tetragonal Al2Cu4TiSc [P4/mmm] was studied in rev-vdW-DF2, where its near-Fermi-level density of states (DOS, window half-width ≈ 0.4 eV) equals 0.329 states/eV per atom.

Within GGA-PBEsol, carbon replacing nitrogen (site 2 of 3) in hexagonal W3Ti2N5 [P-6m2] (substituted fraction x = 1/20) is found to have a substitutional energy of 1.13 eV.

Within r²SCANh, nickel replacing vanadium (site 3 of 4) in triclinic V4SrO10 [P-1] (substituted fraction x = 1/8) (remark: doubtful) is found to have a calculated widest band gap in the vicinity of the Fermi level of 1.241 eV.

Within GGA-PBEsol, a neutral nitrogen monovacancy (site 3 of 5) in monoclinic W5Ta3C3N5 [Pm] (relative to the pure elements, supercell of 32 atoms) is found to have an E_form of 1.69 eV.

Within r²SCAN, bismuth replacing antimony in tetragonal Cu2SrAsSb [P4/nmm] (substituted fraction x = 1/8) is found to have a near-Fermi-level density of states (DOS, window half-width ≈ 0.4 eV) of 0.342 states/eV per atom.

Within HSE, Mn substituting for Ti in TiS [P-6m2] (1 in 18) is found to have a near-Fermi-level density of states (DOS, window half-width ≈ 0.4 eV) of 0.178 states/eV per atom, a degree of spin polarisation around E_F of 25.45 %, a total magnetization of the cell of 2.969 Bohr magnetons and a maximum spin magnetic moment on a single atom of 4.161 Bohr magnetons.

Within r²SCAN, rhombohedral CdRb2K2P2 [R3m] is found to have a polycrystalline transverse sound velocity of 1.696 km/s and a θ_D^el of 167.2 K.

Within HSE, magnesium replacing rhodium in cubic Rh3Ti [Pm-3m] (substituted fraction x = 1/24) is found to have a substitutional energy of 0.67 eV.

Within PBEsol+D3(BJ), tetragonal Na2H4InO4Cl [P4/nmm] (remark: doubtful: it includes the strain energy of another functional's geometry) is found to have a formation enthalpy of -1.41 eV/atom.

Within LDA, a monoclinic antimony triselenide(010) slab [P2_1/m] (4.0 Å slab) is found to have a CBM depth below vacuum of 4.00 eV. Experiment gives Sb2Se3 (Pnma) an electron affinity of 4.15 eV.

Zirconium on a lattice site in cubic nickel [Fm-3m] (substituted fraction x = 1/27) was studied in PBEsol+DMFT, where its largest long-lived d-shell local moment in the paramagnetic state equals 0.301 Bohr magnetons and its highest instantaneous on-site magnetic moment of the d electrons equals 1.040 Bohr magnetons.

a hexagonal GaCuMn(10-10) slab [P-62m] (20.1 Å slab) was studied in vdW-DF-cx, where its near-Fermi-level density of states (DOS, window half-width ≈ 0.2 eV) equals 0.657 states/eV per atom, its degree of spin polarisation around E_F equals -40.36 % and its maximum spin magnetic moment on a single atom equals 3.814 Bohr magnetons.

The (001) surface of ScAgSe2 [P212121] (13.1 Å film) was studied in HSE12s, where its valence band maximum below the vacuum level equals 6.52 eV.

Within r²SCAN, rhombohedral CrLiSe2 [R-3m] is found to have a CBM effective mass of 0.82 m0.

Neutral interstitial oxygen in monoclinic VTi2O5 [C2/c] (32-atom supercell) was studied in MS0, where its total magnetization of the cell equals 10 Bohr magnetons and its maximum spin magnetic moment on a single atom equals 2.141 Bohr magnetons.

Within r²SCAN+rVV10+SOC, iodine replacing tellurium (site 3 of 4) in triclinic ZnCd5S2Te4 [P1] (substituted fraction x = 1/8) (remark: doubtful: it includes the strain energy of another functional's geometry) is found to have a substitutional energy of 0.74 eV.